Simulation summary

r²SCAN predicts that an In atom (with a share of the trapped electrons; neighbours O at 2.16, 2.16, 2.32 and 2.52 Å; nearest metal Ga at 2.70 Å; 1.8 Å from the defect) at an O vacancy (charge 0; the missing O was bonded to 2 In and 1 Ga; nearest metals Ga at 1.6 Å, In at 1.8 Å, In at 2.4 Å, Ga at 3.4 Å and In at 3.6 Å) in low-density a-InGaZnO₄ (ρ = 4.75 g/cm³) (remark: a learned potential made the glass) has a change in atomic-sphere s occupancy Δns (same atom, with the defect minus without) of 0.14.
r²SCAN gives an In atom (with a share of the trapped electrons; neighbours O at 2.07, 2.21, 2.21, 2.38 and 2.42 Å; nearest metal Ga at 2.86 Å; 1.81 Å from the defect) at an O vacancy holding one H (charge -1; as H on metal; the missing O was bonded to 4 In; nearest metals Ga at 1.7 Å, In at 1.7 Å, In at 1.8 Å, In at 3.2 Å and Zn at 3.6 Å) in a-InGaZnO (In:Ga:Zn = 4:1:1) (remark: a learned potential made the glass; it may ionize in a larger cell; metals trap two of the electrons, and in HSE06 such forms are almost never as stable as charge +1) a change in atomic-sphere s occupancy Δns (same atom, with the defect minus without) of 0.06.
r²SCAN gives a Ga atom (with a share of the trapped electrons; neighbours O at 1.84, 1.87 and 1.93 Å; nearest metal In at 2.81 Å; 1.62 Å from the defect) at an O vacancy (charge 0; the missing O was bonded to 2 In and 1 Ga; nearest metals Ga at 1.6 Å, In at 1.9 Å, In at 2.6 Å, Zn at 2.7 Å and Zn at 2.9 Å) in a-InGaZnO (In:Ga:Zn = 2:1:1) (remark: a learned potential made the glass) a change in atomic-sphere s occupancy Δns (same atom, with the defect minus without) of 0.07.
r²SCAN predicts that a Ga atom (with a share of the trapped electrons; neighbours O at 1.86, 1.88 and 1.91 Å; nearest metal Ga at 2.43 Å; 3.22 Å from the defect) at an O vacancy holding one H (charge -1; as H on metal; the missing O was bonded to 3 Ga; nearest metals Ga at 1.9 Å, Ga at 2.0 Å, Ga at 2.6 Å, Ga at 3.2 Å and Ga at 3.4 Å) in a-In-Ga-O (cation ratio In:Ga = 1:5) (remark: a learned potential made the glass; metals trap two of the electrons, and in HSE06 such forms are almost never as stable as charge +1) has a change in atomic-sphere s occupancy Δns (same atom, with the defect minus without) of 0.11.
r²SCAN predicts that an In atom (with a share of the trapped electrons; neighbours O at 2.08, 2.20, 2.34 and 2.37 Å; nearest metal In at 2.94 Å; 1.63 Å from the defect) at an O vacancy (charge 0; the missing O was bonded to 3 In; nearest metals In at 1.6 Å, In at 2.0 Å, In at 2.2 Å, Ga at 3.0 Å and Zn at 3.2 Å) in a-InGaZnO (In:Ga:Zn = 4:2:3) (remark: a learned potential made the glass) has a change in atomic-sphere s occupancy Δns (same atom, with the defect minus without) of 0.13.
r²SCAN gives a Ga atom (with a share of the trapped electrons; neighbours O at 1.80, 1.81 and 1.83 Å; nearest metal Zn at 3.08 Å; 2.48 Å from the defect) at an O vacancy (charge 0; the missing O was bonded to 1 Ga and 3 Zn; nearest metals Zn at 1.4 Å, Zn at 1.6 Å, Zn at 2.0 Å, Ga at 2.5 Å and Zn at 2.9 Å) in a-InGaZnO (In:Ga:Zn = 1:3:6) (remark: a learned potential made the glass) a change in atomic-sphere s occupancy Δns (same atom, with the defect minus without) of 0.06.